{"formula": "tetragonal VZrP", "sg": "I4/mmm", "xc": "hybrid DFT (HSE06)", "lowest optical phonon at the zone centre (negative if imaginary) [cm⁻¹]": 150.0}
{"formula": "tetragonal SiGe7", "sg": "P-4m2", "case": "2 GPa", "xc": "hybrid DFT (HSE06)", "calculated smallest direct gap [eV]": 1.084}
{"formula": "monoclinic TiZrSe4Br4", "sg": "C2", "xc": "MACE-MPA-0+D3(BJ) (machine-learned potential)", "shear modulus (Hill average) [GPa]": 17.41, "Young's modulus (Hill average) [GPa]": 42.70, "Poisson's ratio (Hill average)": 0.227}
{"formula": "tetragonal Al4TiAg3", "sg": "P4/mmm", "xc": "hybrid DFT (HSE06)", "volume [Å³/atom]": 16}